Computed values

- CoNiCu (space group P3m1), -0.75% biaxial strain in the (10-10) plane: DFT (LDA) magnetic moment per atom 0.6 μ_B/atom
- hexagonal titanium rhenium sulfide TiReS$_4$ (space group P$\bar{6}$m2), using the TiReSe$_4$ cell parameters: rev-vdW-DF2 magnetic moment per atom 0.0 μ_B/atom
- orthorhombic Mn$_4$Se$_3$Te (space group Pmm2), under uniaxial strain of -1.2% in the [100] direction: DFT (LDA) magnetic moment per atom 0.0 μ_B/atom
- C14 Laves phase NbFe2 (space group P63/mmc), +2% biaxial strain in the (0001) plane: DFT-r2SCAN magnetic moment per atom 1.4 μ_B/atom